DFT results

Q: What does r²SCAN give for BaSr3Sn2 [Pmc21]?
A: The 11 component of the elastic stiffness tensor in Voigt notation is 49.6 GPa, the 12 component of the elastic stiffness tensor in Voigt notation is 21.5 GPa, the 13 component of the elastic stiffness tensor in Voigt notation is 16.2 GPa, the 22 component of the elastic stiffness tensor in Voigt notation is 48.3 GPa, the 23 component of the elastic stiffness tensor in Voigt notation is 15.6 GPa and the 33 component of the elastic stiffness tensor in Voigt notation is 37.2 GPa.

Q: What does r²SCAN give for Y2IrSn [P21/m]?
A: The 46 component of the elastic stiffness tensor in Voigt notation is 5.4 GPa.

Q: What does r2SCAN+rVV10 give for CaS$_2$O$_3$·6H$_2$O [P$\bar{1}$]?
A: The 44 component of the elastic stiffness tensor in Voigt notation is 18.9 GPa, the 55 component of the elastic stiffness tensor in Voigt notation is 12.5 GPa, the 66 component of the elastic stiffness tensor in Voigt notation is 17.3 GPa, the 14 component of the elastic stiffness tensor in Voigt notation is 2.5 GPa, the 15 component of the elastic stiffness tensor in Voigt notation is 0.2 GPa and the 16 component of the elastic stiffness tensor in Voigt notation is 3.0 GPa.

Q: What does r²SCAN give for Pd$_8$Al$_2$Sb [C2/m]?
A: The 46 component of the elastic stiffness tensor in Voigt notation is 4.3 GPa.